We ran LAK on r2SCAN geometries on a Zn atom (bonded to 4 O; 2.42 Å from the defect) (the lower in coupling of 2 such) at interstitial H (charge +1; as a hydroxyl; nearest metals Ga at 2.2 Å, Zn at 2.4 Å, Zn at 2.4 Å, Zn at 2.5 Å and In at 2.7 Å) in a-InGaZnO4 obtained at a quenching rate of 3 K ps⁻¹ (remark: such values missed their lab check; a learned potential made the glass) and found that its quadrupole coupling C_Q of ⁶⁷Zn is -26.2 MHz.
When the reaction Sr-O + HF → Sr-F + H-O of one molecule with one Sr-O bond in SrTiO3 glass (at one 2.54 Å bond picked for a low product, with the attacked Sr bonded to 7 O, and the leaving O to 1 Ti and 3 Sr at angles of 100°, 104° and 146° to the bond, before the molecule comes) is calculated with r2SCAN+rVV10 (remark: a learned potential made the glass), the Bader charge of the attacked Sr is 1.62 e and the Bader charge of the leaving O is -1.28 e.
When a single silver atom supported on bare m-ZrO2(-111) is calculated with transition-state theory on rev-vdW-DF2 with r2SCAN+rVV10's prefactor (remark: the same calculation in r2SCAN+rVV10 missed its lab check on barriers; the search for paths was incomplete), the rate per path of hopping in the easiest direction (25 °C) is 2.9e+08 s⁻¹, the rate per path of hopping in the easiest direction (100 °C) is 1.9e+09 s⁻¹, the rate per path of hopping in the easiest direction (250 °C) is 1.6e+10 s⁻¹ and the rate per path of hopping in the easiest direction (400 °C) is 5.2e+10 s⁻¹.
When a C atom (bonded to 3 F and C) of intact adsorbed CF3COOH on bare monoclinic HfO2(-111) (coverage 0.76 per nm²) is calculated with r2SCAN ΔSCF on r2SCAN+rVV10 geometries (remark: its lab check passed, but had no case like this; at best metastable, as a reacted form is lower; a bond of the surface opens), the core-level C 1s binding energy (from the vacuum level of the adsorbate-free surface, calibrated to one measured line) is 297.05 eV.
We ran r2SCAN-D4/SMD//B3LYP-D4 on the nucleophilic cleavage by F⁻ of the Si–N bond in the SiF3-N(SiH3)2 cluster model of Si3N4 in aqueous media (associative attack at 1 molar etchant, with 6 more water molecules included explicitly) (remark: this method missed its lab check; the change with temperature is unreliable; ωB97M-V's Si-N barriers are far below those from measured etch rates) and found that its log10 of the Eyring rate per bond in s⁻¹ (80 °C, 1 mol/L of etchant) is 7.5.
We ran PBE0-D3(BJ)/SMD//B3LYP-D4 with no outer waters on the aqueous conversion of [Y(HSO4)(H2O)8]²⁺ (tricapped trigonal prismatic, singlet, ligand bound by 1 sulfuryl O, protonated at sulfuryl O) to [Y(HSO4)(H2O)7]²⁺ (dodecahedral, singlet, ligand bound by 1 sulfuryl O, protonated at sulfuryl O) (balanced by liquid water; ligand, in any protonation state: sulfate) (remark: not checked against measurements) and found that its standard Gibbs energy change at 25 °C is -20.0 kJ/mol.
We ran r2SCAN meta-GGA on F diffusion along the fcc Al Σ3[1-10](112) STGB (remark: this method missed its lab check) and found that its segregation energy from its most stable site in bulk Al (negative if bound) is -0.55 eV.
We ran rev-vdW-DF2 on the band of the antisymmetric deformation of CH3 bonded to Si (6 modes per cell) at the reacting site after the step Ge-H* + SiMe3(NMe2) → Ge-SiMe3* + HNMe2 on H/Ge(111) at 1 ML coverage (one H atop each surface Ge) (cell area 1.2 nm²) (remark: the product may have lower forms) and found that its harmonic wavenumber (intensity-weighted mean) is 1409 cm-1.